Simulation summary

GaAs, pair made of antisite Ga on the As sublattice and a vacancy on the As sublattice, charge +2, spin 1/2, about Cs symmetry, nucleus: As with 4 Ga at 2.43 to 2.46 Å, 4.02 Å from the atom with the most spin, mean of 2 alike / HSE06 (remark: probably depends on the cell's size; the isotropic part lacks core polarization; in a test radical the isotropic part was over 25% off the all-electron value) / isotropic ⁷⁵As hyperfine coupling a: 4.42 MHz / axial ⁷⁵As hyperfine coupling b (A∥ = a + 2b): 9.35 MHz